Simulation summary

## CaNiSr (P21/m, #11)
r2SCAN+rVV10 results
ρ: 3.23 g/cc
decomposition energy (negative if stable): 44 meV per atom
E_coh per atom: 3.04 eV per atom
total DOS at the Fermi energy: 0.70 per eV per atom

## y-O7Si2Y2
r2SCAN+rVV10 results
ρ: 4.11 g/cc
decomposition energy (negative if stable): 8 meV per atom
E_coh per atom: 7.03 eV per atom
experimental value: O7Si2Y2 (phase not stated): density 4.06 g/cm³

## Ti2GeO6 (Cc)
DFT (r2SCAN) results
ρ: 3.66 g/cc
E_coh per atom: 6.10 eV per atom

## B24LiN24 (P-31m, #162)
r2SCAN+D4 results
ρ: 2.34 g/cc
decomposition energy (negative if stable): 30 meV per atom

## Cr18Si5O33(CH3)5(BO3) (P3)
r2SCAN+U+rVV10 results
ρ: 3.43 g/cc
decomposition energy (negative if stable): 43 meV per atom

## LaPt (P63/mmc, #194)
DFT (r2SCAN) results
ρ: 10.42 g/cc
decomposition energy (negative if stable): 54 meV per atom
E_coh per atom: 6.02 eV per atom
total DOS at the Fermi energy: 0.57 per eV per atom

## Ir3SrTe6 (P-31m, #162)
DFT (r2SCAN) results
ρ: 7.82 g/cc
decomposition energy (negative if stable): 109 meV per atom
E_coh per atom: 4.24 eV per atom
total DOS at the Fermi energy: 0.63 per eV per atom

## Pt7Te (Fm-3m)
r2SCAN+rVV10 results
ρ: 19.49 g/cc
decomposition energy (negative if stable): 166 meV per atom
E_coh per atom: 5.60 eV per atom
total DOS at the Fermi energy: 1.37 per eV per atom

## MgFe2O3 (Cmcm)
r2SCAN+U results
ρ: 4.40 g/cc
decomposition energy (negative if stable): 65 meV per atom

## SiTh (Fm-3m, #225)
r2SCAN+rVV10 results
ρ: 7.86 g/cc
decomposition energy (negative if stable): 35 meV per atom
E_coh per atom: 6.28 eV per atom
total DOS at the Fermi energy: 0.27 per eV per atom
experimental value: SiTh (orthorhombic, Pnma): density 9.03 g/cm³ (theoretical density)

## O25Ta3V7 (P4/n, #85)
DFT (r2SCAN) results
ρ: 4.87 g/cc
decomposition energy (negative if stable): 33 meV per atom
E_coh per atom: 6.30 eV per atom

## MgGa2Te4 (I-4)
r2SCAN+rVV10 results
ρ: 5.01 g/cc
decomposition energy (negative if stable): -5 meV per atom
E_coh per atom: 3.13 eV per atom

## LaPd6Sn (Fm-3m, #225)
DFT (LDA) results
ρ: 11.46 g/cc
total DOS at the Fermi energy: 0.22 per eV per atom

## BaHf4Lu2S12 (Cmcm, #63)
r2SCAN+rVV10 results
ρ: 5.52 g/cc
decomposition energy (negative if stable): 17 meV per atom
E_coh per atom: 5.98 eV per atom

## Cu2O5Si2 (C2, #5)
DFT (r2SCAN) results
ρ: 3.05 g/cc
E_coh per atom: 5.56 eV per atom

## C7Hf8Na2O2 (R-3m, #166)
r2SCAN+rVV10 results
ρ: 10.44 g/cc
decomposition energy (negative if stable): 24 meV per atom
E_coh per atom: 7.51 eV per atom
total DOS at the Fermi energy: 0.18 per eV per atom

## Be4N4Zr (P2/c, #13)
DFT (r2SCAN) results
ρ: 3.93 g/cc
E_coh per atom: 5.67 eV per atom

## Ni3Pt2Rh (P2/m, #10)
DFT (r2SCAN) results
ρ: 14.34 g/cc
decomposition energy (negative if stable): 20 meV per atom
total DOS at the Fermi energy: 1.06 per eV per atom

## BrFe2Tm2 (P63/mmc, #194)
DFT (r2SCAN) results
ρ: 8.46 g/cc
decomposition energy (negative if stable): 34 meV per atom
total DOS at the Fermi energy: 0.32 per eV per atom

## S2Sn (R-3m, #166)
r2SCAN+rVV10 results
ρ: 4.38 g/cc
decomposition energy (negative if stable): -86 meV per atom
E_coh per atom: 3.73 eV per atom
experimental value: S2Sn (P-3m1): cohesive energy 3.49 eV per atom (heats of formation); S2Sn (hexagonal, P-3m1): density 4.5 g/cm³

## CoLaSi (P4/nmm, #129)
DFT (PBEsol) results
ρ: 6.55 g/cc

## AsGe31MoSi16Sn15 (P1, #1)
DFT (r2SCAN) results
ρ: 4.92 g/cc
decomposition energy (negative if stable): 101 meV per atom
E_coh per atom: 3.87 eV per atom

## LaFe4Sb12 (Im-3)
DFT (r2SCAN) results
ρ: 7.85 g/cc
decomposition energy (negative if stable): 46 meV per atom
E_coh per atom: 3.26 eV per atom
total DOS at the Fermi energy: 0.23 per eV per atom

## K3NbS3Te (Pnma, #62)
r2SCAN+rVV10 results
ρ: 2.87 g/cc
decomposition energy (negative if stable): 15 meV per atom
E_coh per atom: 3.99 eV per atom

## orthorhombic CaO3Zr (Pnma, #62)
DFT (r2SCAN) results
ρ: 4.62 g/cc
decomposition energy (negative if stable): -20 meV per atom
E_coh per atom: 6.85 eV per atom
experimental value: density 4.621 g/cm³ (perovskite type, X-ray cell volume)

## AsSe2 (C2, #5)
r2SCAN+rVV10 results
ρ: 4.86 g/cc
decomposition energy (negative if stable): 23 meV per atom
E_coh per atom: 2.91 eV per atom

## F3Y (P-3c1, #165)
r2SCAN+rVV10 results
ρ: 5.34 g/cc
decomposition energy (negative if stable): 21 meV per atom
E_coh per atom: 6.27 eV per atom
experimental value: F3Y (Pnma): cohesive energy 6.14 eV per atom (heats of formation); F3Y (orthorhombic F3Y type, Pnma): density 5.069 g/cm³ (X-ray density, X-ray diffraction)

## Ni5Si (Cmmm)
DFT (r2SCAN) results
ρ: 8.51 g/cc
decomposition energy (negative if stable): 28 meV per atom
E_coh per atom: 4.92 eV per atom
total DOS at the Fermi energy: 0.82 per eV per atom

## MgO6Ra2W (Fm-3m, #225)
DFT (r2SCAN) results
ρ: 8.97 g/cc
decomposition energy (negative if stable): -23 meV per atom
E_coh per atom: 5.86 eV per atom

## O5Ta2 (C2/m, #12)
r2SCAN+rVV10 results
ρ: 7.63 g/cc
decomposition energy (negative if stable): 34 meV per atom
E_coh per atom: 7.52 eV per atom
experimental value: O5Ta2 (phase not stated): density 7.93 g/cm³ (298 K); O5Ta2 (rhombic): cohesive energy 7.1745 eV per atom (0 K)

## CdS (P4/nmm, #129)
r2SCAN+rVV10 results
ρ: 5.54 g/cc
decomposition energy (negative if stable): 182 meV per atom
E_coh per atom: 2.81 eV per atom
experimental value: CdS (P63mc): cohesive energy 538 kJ/mol (heats of formation); CdS (greenockite, P63mc): density 4.8 g/cm³ (specific gravity of mineral)

## C2ScW (P63/mmc, #194)
DFT (r2SCAN) results
ρ: 9.48 g/cc
decomposition energy (negative if stable): 19 meV per atom
E_coh per atom: 7.26 eV per atom
total DOS at the Fermi energy: 0.74 per eV per atom